{"formula": "NbMoTe4", "case": "two-dimensional structure", "xc": "PBEsol", "work function [eV]": 5.0}
{"formula": "W3NbS7Se", "case": "two-dimensional structure", "xc": "r²SCAN", "remark": "doubtful", "work function [eV]": 5.8}
{"formula": "FeCl2", "case": "two-dimensional structure, on the lattice of CuCl2", "xc": "PBEsol", "work function [eV]": 5.5}
{"formula": "TaMoS2Se2", "case": "two-dimensional structure, +4% uniaxial strain along a shortest lattice vector", "xc": "HSE06", "remark": "doubtful", "work function [eV]": 6.1}
{"formula": "MoReSe4", "case": "two-dimensional structure", "xc": "rev-vdW-DF2", "work function [eV]": 4.4}
{"formula": "AgSbGa2S5", "case": "two-dimensional structure", "xc": "MS2", "remark": "doubtful", "work function [eV]": 3.8}
{"formula": "GeInGaTe4", "case": "two-dimensional structure, on the lattice of GeBiGaTe4", "xc": "HSE06", "remark": "doubtful: this k-mesh is coarse for a metal", "work function [eV]": 5.4}
{"formula": "ordered Hf0.5Zr0.5STe", "case": "two-dimensional structure, +0.5% uniaxial strain in its plane, at right angles to a shortest lattice vector", "xc": "PBEsol", "work function [eV]": 5.1}
{"formula": "NpI3", "case": "two-dimensional structure", "xc": "PBEsol", "remark": "doubtful", "work function [eV]": 4.5}
{"formula": "Nb2MoS6", "case": "sheet", "xc": "PBEsol", "work function [eV]": 6.1}
{"formula": "NbSnSe4", "case": "sheet, +2% biaxial strain in its plane", "xc": "LDA", "work function [eV]": 5.8}
{"formula": "RePtSe2Te2", "case": "two-dimensional structure", "xc": "r²SCAN", "remark": "doubtful", "work function [eV]": 4.3}
{"formula": "WSnSeS3", "case": "two-dimensional structure, on the lattice of WReSeS3", "xc": "SOGGA", "work function [eV]": 5.3}
{"formula": "WNI", "case": "two-dimensional structure", "xc": "HSE06", "work function [eV]": 3.4}
{"formula": "CuCl2", "case": "two-dimensional structure", "xc": "PBEsol", "work function [eV]": 6.4}
{"formula": "ordered ReSSe0.5Te0.5", "case": "two-dimensional structure, on the lattice of W2S2SeTe", "xc": "TASK", "remark": "doubtful", "work function [eV]": 4.8}